Simulation summary

Within HSE06 on r²SCAN geometries, an O atom (bonded to 2 Ga and 1 Zn; 3.70 Å from the defect) at interstitial H (charge +1; as a hydroxyl; nearest metals Ga at 2.4 Å, Ga at 2.5 Å, Zn at 2.7 Å, Ga at 3.0 Å and Ga at 3.1 Å) in amorphous InGaZnO₄ (remark: such values missed their lab check; a learned potential made the glass) is found to have a ¹⁷O NMR quadrupolar coupling parameter C_Q of 5.67 MHz.

The reaction O-H* + HfCl4 → O-HfCl3* + HCl at a full inhibitor layer of butylphosphonic acid (bound by BuPO3H2 + OH* → PC4H10O3* + H2O; 3.4 per nm²), less one molecule per cell, on amorphous MoO3 with 4.1 OH per nm² (a model of molybdenum's native oxide) (1.46 nm² cell) was studied in optB88-vdW//r²SCAN+rVV10 (remark: not checked against measurements; a structure isn't fully relaxed; one patch of a glass that a learned potential made; the reference layer relaxed to a lower form), where its reaction energy to the fully separated products, referenced to the separated reactants equals -1.23 eV.

Within ωB97M-V//ωB97X-D3(BJ), the gas-phase dissociative ionization e⁻ + C3H8 → iPr⁺ + H + 2 e⁻ (parent molecule: propane) is found to have a 0 K thermochemical limit for the reaction of 11.37 eV.

the gas-phase dissociative ionization e⁻ + ZnMe(Me-amd) → Zn(Me-amd)⁺ + CH3 + 2 e⁻ (Me-amd: N,N'-dimethylacetamidinato) was studied in r²SCAN-D4//ωB97X-D3(BJ) (remark: not checked against measurements), where its 0 K thermochemical limit for the reaction equals 9.58 eV.

A surface Al atom (bonded to 2 F and 3 O, and to Si of the adsorbate; 0.7 Å below the adsorbate-free surface's top heavy atom) beside reacted SiH2 (turned into FH2Si (with F from the slab, on Al)) on surface-fluorinated α-Al₂O₃(0001) bearing 15.3 bridge-bonded F per nm² (coverage 0.73 per nm²) was studied in PBEsol ΔSCF on r²SCAN+rVV10 geometries (remark: its lab check passed, but had no case like this; its calibration, in a metal, may not carry over; other products may be lower), where its Al 2p3/2 BE (vs. E_vac of the adsorbate-free surface, one-point calibration to experiment) equals 80.66 eV.

Within PBE0-D3(BJ)//ωB97X-D3(BJ), the reaction SnH₃Br(g) + e⁻ → SnH₃⁺(g) + Br⁻(g) + e⁻ (remark: not checked against measurements) is found to have a 0 K thermochemical limit for the reaction of 7.76 eV.

Within DD-r²SCAN, the (C_{Si}–Hᵢ) defect complex in zinc-blende Si₀.₅Ge₀.₅ (an ordered alloy, in its lowest form at each charge) (remark: not checked against measurements) is found to have a relaxation volume in charge state 0 of -7.5 Å³, a slope of the defect formation energy versus biaxial strain in the (001) plane (tensile positive) for charge state 0 of 52 meV/%, a lowest slope of formation energy vs. tensile strain among defect orientations, uniaxial stress along [110], charge 0 of -27 meV/% and a highest slope of formation energy vs. tensile strain among defect orientations, uniaxial stress along [110], charge 0 of 78 meV/%.

a lone Cu adatom on an Ir-doped Cu(111) surface (1/4 of top-layer sites substituted) was studied in transition-state theory on r²SCAN+rVV10 (remark: not checked against measurements; the added element's arrangement is assumed), where its k_hop per path along the easiest direction (T = 25 °C) equals 3.2e+07 s⁻¹, its k_hop per path along the easiest direction (T = 100 °C) equals 3.1e+08 s⁻¹, its k_hop per path along the easiest direction (T = 250 °C) equals 4.1e+09 s⁻¹ and its k_hop per path along the easiest direction (T = 400 °C) equals 1.7e+10 s⁻¹.

The recoil ejection of F from the surface of Si(100)-(2×1), with one F on each dimer atom (kick 25° from the outward normal at a random open azimuth to the F atom, which has 1 F-Si bond to the surface and is outermost, 1.18 nm² cell at 0 K, one trajectory after a recoil of 7.344 eV) was studied in r²SCAN molecular dynamics, where its atomic-sphere magnetic moment of the F at t = 7.65 fs equals 0.00 μ_B, its atomic-sphere magnetic moment of the F at t = 15.52 fs equals 0.00 μ_B, its atomic-sphere magnetic moment of the F at t = 27.09 fs equals 0.38 μ_B and its atomic-sphere magnetic moment of the F at t = 44.11 fs equals 0.55 μ_B.

an N dangling bond (backed by two Si) near the interface of Si3N4 on the polar faces of Al0.25Ga0.75N (3.3 Å into the amorphous Si3N4 from interface 2, the N face, (000-1), of Al0.25Ga0.75N against Si3N4, total charge 0, reaction: N• + H2 → N-H + H) was studied in r²SCAN+rVV10 + transition-state theory with a kT/h prefactor (remark: one path at one site in one model; the released atom ends up bonded, not free; more than one step, with one saddle converged; not checked against measurements), where its log10 of the reverse-reaction rate per second with zero-point vibrational energy correction, 125 °C equals -5.5 and its log10 of the reverse-reaction rate per second with zero-point vibrational energy correction, 400 °C equals 2.2.

gaseous SiCl2(OtBu) (name: (tert-butoxo)dichlorosilicon) was studied in ωB97M-V//ωB97X-D3(BJ), where its Si 3p weight in the hole orbital created by vertical ionization equals 30 %, its Si 3s weight in the hole orbital created by vertical ionization equals 26 %, its Cl 3p weight in the hole orbital created by vertical ionization equals 24 %, its O 2p weight in the hole orbital created by vertical ionization equals 11 %, its proportion of the orbital vacated on vertical ionisation lying outside the occupied shells of the free atoms equals 6 % and its √⟨r²⟩ of the orbital emptied upon vertical ionization equals 1.8 Å.

Within HSE06 (relaxed in HSE06), O-site N in amorphous In-Zn mixed oxide ([In]:[Zn] = 2:1) (at an O site originally bonded to Zn at 1.98 Å, In at 2.12 Å, In at 2.12 Å, In at 2.59 Å) (remark: a learned potential made the glass; not checked against measurements, and a related check on crystals missed; one site in one model) is found to have a correlation energy U of -0.09 eV.

A surface Ru atom (bonded to 9 Ru, and to Zn of the adsorbate; level with the adsorbate-free surface's top heavy atom; one of 3 alike) beside the adsorbed product of the step ZnEt* → Zn* + Et* (earlier: ZnEt2 dissociates at its bond to Et) on clean Ru(0001) surface (coverage 0.99 per nm²) was studied in r²SCAN on r²SCAN+rVV10 geometries (remark: the product may have lower forms), where its ground-state partial charge on Ru from Bader analysis equals -0.13 e and its Q_Bader of Ru (final state, incl. core-hole charge) equals -0.40 e.

An O atom (bonded to 3 In and 1 Ga; 2.88 Å from the defect) at an O vacancy (charge +2; the missing O was bonded to 2 In and 2 Ga; nearest metals In at 2.2 Å, Ga at 2.2 Å, Ga at 2.3 Å, In at 2.4 Å and In at 3.0 Å) in amorphous In-Ga-Zn-O (In:Ga:Zn = 3:2:1) was studied in LAK on r²SCAN geometries (remark: such values missed their lab check; a learned potential made the glass; includes a lasting rearrangement of the glass), where its ¹⁷O NMR quadrupolar coupling parameter C_Q equals 1.92 MHz.

Within ωB97M-V/SMD//B3LYP-D4, H₃PO₄-promoted hydrolytic cleavage of the Si–O bond of Si(NH₂)₂(OH)-OSiH₃ (a cluster representing silicon oxynitride) in water (3 further explicit waters, etchant at 1 mol/L, associative path) (remark: this method missed its lab check; probably overstates the barrier, as another protonated group would leave first) is found to have a contribution of the gas-phase electronic energy to Δ‡G at T = 25 °C of 45.3 kJ mol⁻¹, a ΔΔG‡_solv (continuum model, 25 °C) of 0.4 kJ mol⁻¹, a zero-point vibrational energy (ZPVE) contribution to the Gibbs energy of activation at 25 °C of 2.3 kJ mol⁻¹, a thermal enthalpy term ΔH‡_therm of the Gibbs energy of activation at 25 °C of -3.5 kJ mol⁻¹ and an entropy correction (-TΔS) to the Gibbs activation energy at 25 °C of 6.7 kJ mol⁻¹.

A Ga atom (neighbours O at 1.82, 1.83, 1.91 and 1.99 Å; nearest metal Zn at 2.89 Å; 2.32 Å from the defect) at an O vacancy (charge +2; the missing O was bonded to 2 In, 1 Ga and 1 Zn; nearest metals In at 2.0 Å, Zn at 2.3 Å, Ga at 2.3 Å, In at 2.7 Å and In at 3.4 Å) in amorphous In-Ga-Zn-O (In:Ga:Zn = 4:2:3) was studied in LAK ΔSCF on r²SCAN geometries (remark: not checked against measurements; a learned potential made the glass; the structure isn't a minimum in HSE06; without the cell's charged background, about 0.2 eV higher per unit of positive charge), where its Ga 2p BE shift vs. mean Ga BE of the defect-free film equals 0.50 eV.

the reaction Ta(NH3)Br* → TaBr* + NH3* on N-terminated ε-TaN(10-11) was studied in rev-vdW-DF2 (remark: this method missed its lab check; the barrier may be too low, as DFT didn't follow the whole path; the saddle is mainly another motion than the bond's breaking), where its reaction barrier measured from the adsorbed reactant equals 0.33 eV.

Within r²SCAN, monoclinic (P21/c) Hf0.5Zr0.5O2 with Ba on 6.25% of the cation sites and compensating vacancies on 3.12% of the O sites (clamped to the polar phase's (001) plane at +2% biaxial strain, in its own lowest orientation, one quasi-random Hf15Zr15Ba2O62 cell) (remark: not checked against measurements) is found to have an average low-frequency dielectric constant at constant strain of 19.3, a static permittivity normal to the film at fixed strain, with its long axis in the film's plane and its twofold axis in the film's plane of 21.1, a ⟨ε_∞⟩ of 4.63, a smallest principal component of the clamped static dielectric tensor of 16.6, a middle eigenvalue of the static dielectric tensor at fixed strain of 19.9 and a highest principal component of the static clamped-strain permittivity of 21.4.

Au on Mo's site in free-standing monolayer 2H-MoSe2 was studied in HSE (remark: not checked against measurements), where its charge-neutral formation energy from face-centered cubic gold and body-centered cubic molybdenum equals 5.99 eV.

Within transition-state theory on rev-vdW-DF2//r²SCAN+rVV10, the reaction MoOCl3* + H2 → MoHOCl2* + HCl on amorphous HfO₂ slab (OH density 6.7 nm⁻²) after MoOCl₄ → MoOCl₃(ads) + Cl(ads) (1.19 nm² cell, gas at 10 Pa) (remark: not checked against measurements; a lower path may exist; one patch of a glass that a learned potential made; other bonds change too; the precursor's own reaction is doubtful; the reference surface relaxed to a lower form) is found to have a common logarithm of the rate coefficient for the reverse process (per second) at 250 °C of 8.0.

Within rev-vdW-DF2//r²SCAN+rVV10, the reaction N-AlCl2* + NH3 → N-AlCl(NH2)* + HCl (co-reactant's ligand exchange; following N-H* + AlCl3 → N-AlCl2* + HCl; the grafted Al is bonded to one N and two NH2 of the surface) on AlN(101̄0), outermost Al atoms each bonded to one NH₂, outermost N atoms each bonded to one H (0.93 nm² cell) (remark: not checked against measurements) is found to have a precursor-state adsorption energy before reaction (negative = bound) of -0.45 eV, a reaction energy with both reactants and products at infinite separation of 1.01 eV, an E(adsorbed products) − E(separated reactants), before desorption of -0.11 eV and an E_des of the gaseous product of 1.12 eV.

IrSi deposition on the Si-terminated (011) face of IrSi (indexed with b < a < c) by thermal ALD with successive exposures to Ir(CH₂CHCH₂)₃ and Si₂H₆ (doses: 10 Pa for 2 s then 100 Pa for 10 s, with 5 s purges) was studied in a mean-field microkinetic model on optB88-vdW//rev-vdW-DF2 (worse than guessing on published processes) (remark: this model missed its lab check; growth from the precursor alone may be false; the model has no sink for the precursor's carbon, so any that stays limits growth; no growth of IrSi, with solid SiC favoured; that may be false, as this functional puts deposition too far uphill), where its net per-cycle Ir growth at 100 °C equals 0.00 atoms/nm² and its net per-cycle Si growth at 100 °C equals 0.00 atoms/nm².

Within r²SCAN + transition-state theory with r²SCAN vibrations, NbSi₂ (P6₂22, #180) (0.2 at.% excess Si) (remark: this method missed its lab check on diffusion in compounds; a lower path may exist) is found to have an E_a(Si, ∥ c, 300 °C) for net transport, non-tracer of 2.64 eV, a lg D of Si parallel to c at 100 °C, mass-transport diffusivity rather than tracer diffusivity, D in cm² s⁻¹ of -37.3, a lg D of Si parallel to c at 300 °C, mass-transport diffusivity rather than tracer diffusivity, D in cm² s⁻¹ of -24.8, a lg D of Si parallel to c at 400 °C, mass-transport diffusivity rather than tracer diffusivity, D in cm² s⁻¹ of -21.3, a frequency factor D_0 for net transport of silicon along c, as distinct from tracer diffusion of 0.03 cm²/s and a V_a of D_Si parallel to the c-axis (net-transport diffusivity, not tracer) of 0.02 atomic volumes.

Within DFT-LDA, Ti-doped polar orthorhombic Hf₀.₅Zr₀.₅O₂ (Pca2₁) with Ti on 18.8% of cation sites (stress-free, one quasi-random Hf13Zr13Ti6O64 cell) (remark: not checked against measurements) is found to have an a-axis lattice parameter of 5.160 Å, a b-axis length of 4.933 Å and a lattice parameter c of 4.966 Å.

the Mo + In system (two neutral atoms in free space) (lowest electronic state found, relative to the separate atoms) was studied in scalar-relativistic MP2 (remark: not checked against measurements; less sure, as one determinant describes the pair poorly), where its interatomic potential at 1.6 Å equals 20.55 eV.

Within rev-vdW-DF2, MoH((CH3)3CN)2Cl adsorbed on Mo(110) (remark: this method missed its lab check; a ligand is bound by another atom than usual) is found to have an energy of formation from Mo(s), CH₄(g), NH₃(g), HCl(g) and H₂(g) of 0.71 eV.

polar orthorhombic (Pca21) Hf0.5Zr0.5O2 with Al on 12.5% of the cation sites, Si on 6.25% of the cation sites and compensating vacancies on 3.12% of the O sites (stress-free, one quasi-random Hf13Zr13Al4Si2O62 cell, single domain, axis 1 the long one and 3 along the polarization as counted from fluorite) was studied in HSE (remark: not checked against measurements; the polar phase is strongly distorted; uncertain, as one strain is very soft), where its piezoelectric coefficient d31 equals -8.4 pm/V, its piezoelectric coefficient d32 equals -0.7 pm/V, its piezoelectric coefficient d15 equals -25.9 pm/V and its piezoelectric coefficient d24 equals 11.9 pm/V.

Within r²SCAN+rVV10, one N2 molecule in a-SiO₂ with a low mass density (at one cell's bottleneck, in a ring of 8 Si and 8 O atoms, centred 2.76 Å from the nearest atom of the undisturbed glass, closest contact N to O 2.84 Å, at the transition state) (remark: the glass is a bond-switching model; one of the path's saddles is unconfirmed, so the barrier may be too low; the top is approximate, as no saddle converged) is found to have a maximum guest harmonic frequency in the frozen-host approximation of 2500 cm^-1, a 2nd highest guest harmonic frequency in the frozen-host approximation of 160 cm^-1, a rigid-host harmonic frequency ω of guest mode 3 (in descending order of frequency) of 140 cm^-1, a 4th highest harmonic frequency of the guest (host atoms fixed) of 110 cm^-1 and a 5th highest harmonic frequency of the guest (host atoms fixed) of 70 cm^-1.

The (O_{C}–Va_{Si}) defect complex in 4H-SiC (in its lowest form at each charge) was studied in r²SCAN (remark: not checked against measurements), where its relaxation volume ΔV_rel of the +1 charge state, Fermi energy at the valence band edge equals 0.4 Å³, its defect relaxation volume in charge state +1 at E_F = E_CBM equals 0.8 Å³, its dE_f/dε_∥ ((001) biaxial strain, tension positive, charge state +1, E_F = E_VBM) equals -70 meV/%, its rate of change of the formation energy with uniaxial-stress tensile strain along [100], q = +1, Fermi energy at the valence band edge, lowest value over orientations equals -59 meV/% and its max ∂E_form/∂ε for [100] uniaxial stress, tension positive, maximum taken over orientations, charge state q = +1, ε_F = VBM equals 33 meV/%.

Within r²SCAN+rVV10, the etch step SF6(g) → F (on 3 Mo) + SF5 (near the surface, with no covalent bond to it), where the SF5 is held as an anion (SF6 breaking its S-F bond) on monolayer MoS2, with one top S in 16 missing (1.40 nm² cell) (remark: charges from the smooth valence density) is found to have a q_Bader(reacting Mo) at the TS of 1.23 e, a q_Bader(reacting S) at the TS of 3.27 e and a q_Bader(reacting F) at the TS of -0.61 e.

A freestanding (110) thin film (t = 1.82 nm) of NiAl (Pm3̄m, #221) (9 atomic layers, with 8.6 N atoms/nm² adsorbed in an ordered layer on the top face) was studied in r²SCAN (remark: the adsorbed layer is unstable against desorbing as molecules), where its density of states at the Fermi energy per conductor atom equals 0.401 states/(eV atom).

an adlayer of atomic C on Si-terminated TiSi(210) (axes b < c < a) (0.97 nm² cell) was studied in rev-vdW-DF2 (remark: not checked against measurements; the surface itself rearranges; at best metastable in rev-vdW-DF2), where its adlayer formation energy per adsorbate at 10.3/nm², with gaseous CH₄ and H₂ as reference states equals 2.18 eV.